Computed values

RuAl (Pm-3m), slip by [001] on (110), under 3% compressive strain along the plane's normal, counting the work against that constant stress
functional: LDA on r2SCAN geometries
remark: not checked against measurements; the true top may lie between two points
unstable stacking fault energy (also relaxed sideways): 1253 mJ/m²